Calculated properties

rhombohedral CdTiO3 (R3c), gap: HSE06, wavelength: 589, thickness: 500 / r2SCAN with independent particles and HSE06's gap, at 589 nm / refractive index at 589 nm (for photon energies below the direct gap) 2.36 / refractive-index anisotropy Δn at 589 nm (when below the direct energy gap) 0.129
tetragonal Ba2HfS4 (I4/mmm) / r2SCANh / calculated energy band gap 1.7 eV
monoclinic Ba2LaOsO6 (C2/m) / DFT (r2SCAN) / largest site-resolved magnetic moment 1.37 μB / Js 0.00 T / lowest energy among non-FM spin configurations, referenced to FM -48 meV per magnetic atom
tetragonal AgFeS2 (P-4m2) / r2SCAN+rVV10 / formation energy per atom -0.4 eV per atom
triclinic Sc4In2TeO12 (P1) / DFT (r2SCAN) / magnetization M 0.0 μB/atom
rhombohedral Cs3Au3As2 (R-3m) / DFT (r2SCAN) / magnetization M 0.0 μB/atom
cubic ScNbCo2 (Fm-3m) / DFT (r2SCAN) / formation energy per atom -0.2 eV per atom
monoclinic Li3Fe5O9 (P21) / DFT (r2SCAN) / volumetric mass density 3.65 g cm⁻³ / signed distance to the hull of all other phases (positive above) 51 meV/atom / cohesive energy 4.97 eV per atom
orthorhombic ZrOsB (Pmma) / DFT (r2SCAN) / compression modulus 257 GPa
trigonal Lu2OCl (P-3m1) / r2SCAN+rVV10 / formation energy per atom -2.3 eV per atom
tetragonal ZrTiO4 (I-4m2) / DFT (PBE) / volumetric mass density 4.29 g cm⁻³ / signed distance to the hull of all other phases (positive above) 35 meV/atom / cohesive energy 7.20 eV per atom; vs measured: ZrTiO4 (orthorhombic, Pbcn): density 5.15 g/cm³ (theoretical density from unit cell)
tetragonal Ta2Mn3Ni (P4/mmm) / DFT (r2SCAN) / volumetric mass density 11.00 g cm⁻³ / signed distance to the hull of all other phases (positive above) 83 meV/atom / cohesive energy 5.14 eV per atom / D(EF) 0.33 per eV per atom
rhombohedral Ba2EuI6 (R-3) / DFT (PBE) / calculated direct gap Eg^dir 1.20 eV
hexagonal Y3CuSiS7 (P63) / r2SCANh / formation energy per atom -1.8 eV per atom
orthorhombic BiTaO4 (Cmc21) / DFT (r2SCAN) / magnetization M 0.0 μB/atom
hexagonal ZrBeB (P-6m2) / DFT (r2SCAN) / calculated energy band gap 0.0 eV
spinel CdAl2O4 (Fd-3m) / DFT (r2SCAN) / magnetization M 0.0 μB/atom
tetragonal BaBi2Sb (P4/mmm) / optB86b-vdW / magnetization M 0.0 μB/atom
KYS2 (P63/mmc) / r2SCAN+rVV10 / volumetric mass density 3.13 g cm⁻³ / signed distance to the hull of all other phases (positive above) 6 meV/atom / cohesive energy 5.05 eV per atom
rhombohedral Li2BeH4 (R-3) / DD-RSH-CAM / calculated DD-RSH-CAM minimum direct gap minus fundamental gap 0.00 eV
NaY2C (P-3m1) / DFT (r2SCAN) / compression modulus 32 GPa
tetragonal CoO2 (I-42d) / r2SCAN linear response / Weiss constant θ from linear-response Jij -2169 K
Mn2FeTaO6 (R3) / DFT (r2SCAN) / formation energy per atom -2.3 eV per atom
SrCrAcO4 (I4mm) / r2SCAN+U / volumetric mass density 7.37 g cm⁻³ / signed distance to the hull of all other phases (positive above) -4 meV/atom
rhombohedral Li5SbS4 (R-3m) / hybrid DFT (HSE06) / calculated energy band gap 1.8 eV
tetragonal NaWMoO6 (P4mm) / DFT (r2SCAN) / formation energy per atom -2.2 eV per atom
orthorhombic CoCrCl4 (Fdd2) / r2SCAN+U / volumetric mass density 3.22 g cm⁻³
AuSc2F8 (C2/m) / r2SCAN+rVV10 / formation energy per atom -3.3 eV per atom
orthorhombic Na2Li3AuS3 (Aem2) / DFT (r2SCAN) / formation energy per atom -1.2 eV per atom
monoclinic CuTe2Cl (P21) / r2SCAN+rVV10 / rigidity modulus 8 GPa / Young's modulus (Y) 20 GPa
tetragonal LiMnSb (P4/nmm) / DFT (PBE) / largest site-resolved magnetic moment 3.46 μB / Js 0.00 T / lowest energy among non-FM spin configurations, referenced to FM -230 meV per magnetic atom
rhombohedral KSiB6P (R3m) / r2SCAN+rVV10 / formation energy per atom -0.1 eV per atom